Calculated properties

crystal  space group  theory  volume [Å³ per atom]
monoclinic FKMnMoO4  #15  HSE06 hybrid DFT  16.0